r²SCAN+U+rVV10 and HSE06 gives hexagonal MnRbBr<sub>3</sub> (P6<sub>3</sub>cm) a frequency of the strongest IR mode of 191 cm^-1, an intensity of the strongest IR band of 190 km/mol, a total intensity of the IR-active modes of 480 km/mol and a largest ω<sub>LO</sub> among the polar modes of 218 cm^-1.